Calculated properties

Formula, Symmetry, Case, Method, Remark, Result
Zr2NiSi, Amm2, -, r²SCAN, the magnetic order is undecided, magnetic moment per atom 0.19 μB per atom
Cs3KS4, "Pmm2, #25", -, r²SCAN+rVV10, -, calculated VBM–CBM gap 1.86 eV
Nb3O6Ti, "R-3, #148", -, G0W0@r²SCAN (with r²SCAN's spin-orbit coupling added), -, calculated spin-orbit-corrected G0W0 minimum direct gap 1.38 eV; calculated minimum direct gap minus fundamental gap from G0W0 with spin-orbit coupling 0.14 eV
AlHf2N MAX phase, -, -, HSE, "without scattering by electrons; metallic, and in good metals electrons carry most of the heat; the lattice part leaves out scattering by electrons, so may be too high", "κ_e at 300 K (Wiedemann–Franz, r2SCAN) 40.00 W m⁻¹ K⁻¹; 300 K lattice thermal conductivity (LTC) along a from the Peierls–Boltzmann equation using HSE06 32.92 W m⁻¹ K⁻¹; BTE-calculated LTC along the b axis at 300 K using HSE06 32.92 W m⁻¹ K⁻¹; component of the lattice thermal conductivity tensor along c at 300 K (DFT-HSE06, BTE) 16.65 W m⁻¹ K⁻¹; average isotopically pure lattice thermal conductivity at 300 K (BTE, HSE06) 28.87 W m⁻¹ K⁻¹; highest principal lattice thermal conductivity at 300 K from the Peierls–Boltzmann equation with the HSE06 hybrid functional 32.92 W m⁻¹ K⁻¹"
Ag2Al2SSe3, "C2, #5", -, HSE, -, V/N 23.9 A^3/atom
Ca3Pr3Si4, "Amm2, #38", -, r²SCAN, -, modulus of rigidity 43 GPa; Young's modulus (Y) 103 GPa
SbSc2Te, "P6_3/mmc, #194", -, r²SCAN, -, ρ_ph(300 K) along the best-conducting direction (r2SCAN) 26.97 μΩ-cm
Ba3OP3Ta, "Pnma, #62", -, r²SCAN+rVV10, -, "phononic thermal conductivity κ_ph parallel to the crystallographic a axis at 300 K from the BTE at the r2SCAN level 2.73 W m⁻¹ K⁻¹; lattice thermal conductivity along the b axis at 300 K (BTE, r2SCAN) 2.48 W m⁻¹ K⁻¹; lattice thermal conductivity along [001] at 300 K obtained by solving the BTE with r2SCAN force constants 1.79 W m⁻¹ K⁻¹; mean free path above which phonons carry half of the heat at 300 K (Boltzmann transport, r²SCAN) 35.4 nm; isotropic average of the lattice thermal conductivity tensor at 300 K without isotopic disorder (phonon Boltzmann equation, r2SCAN meta-GGA) 2.34 W m⁻¹ K⁻¹; four-phonon scattering rate of heat-carrying phonons normalized to their total rate at 300 K (Boltzmann equation, r2SCAN functional) 4.5 %"
CuIn3Sb2Te2, P-4m2, (001) surface, r²SCAN+rVV10, -, ionization potential (IP) 5.41 eV
B2O6SrZr, "R-3, #148", -, r²SCAN, -, ρ 4.02 g/cm^3; decomposition energy (negative if stable) -3 meV/atom; atomization energy per atom 6.86 eV/atom
ilmenite-type O3SnZn, -, -, r²SCAN+U, -, modulus of rigidity 48 GPa; Young's modulus (Y) 131 GPa
Hf3SnO8, P1, -, PBE0, -, V/N 11.7 A^3/atom